Calculated properties

pristine Ru(0001) compared to a-HfO$_{2}$ with a surface OH density of 6.7 per nm², initial uptake of MoO2Cl2 after the inhibitor 3-hexyne (100 Pa; a layer with a one-molecule gap in each cell wherever it stays), precursor at 10 Pa by transition-state theory on rev-vdW-DF2//r²SCAN+rVV10 (no better than guessing on published processes) (remark: this method missed its lab check on sticking probabilities; first steps on ideal surfaces, not a film's selectivity; one patch of a glass that a learned potential made; the limits are for a further step that takes 1 s or no time; this approach missed its lab check on selectivity; uptake on Ru(0001) is rough) → lower limit of log10 of the uptake rate on Ru(0001) over that on HfO2 (250 °C) -2.7, lower limit of log10 of the uptake rate on Ru(0001) over that on HfO2 (400 °C) -2.9, lower limit of log10 of the uptake rate on Ru(0001) over that on HfO2 (550 °C) -4.1, upper limit of log10 of the uptake rate on Ru(0001) over that on HfO2 (250 °C) 0.0, upper limit of log10 of the uptake rate on Ru(0001) over that on HfO2 (400 °C) -0.1, upper limit of log10 of the uptake rate on Ru(0001) over that on HfO2 (550 °C) -0.1